| formula | system | method | remark | quadrupole coupling C_Q of ¹⁷O [MHz] |
|---|---|---|---|---|
| amorphous-phase In$_{2}$O$_{3}$ | O atom (bonded to 3 In at 2.10 to 2.12 Å), pristine, quenched model 7 | HSE06 on r²SCAN geometries | such values missed their lab check; a learned potential made the glass | 5.20 |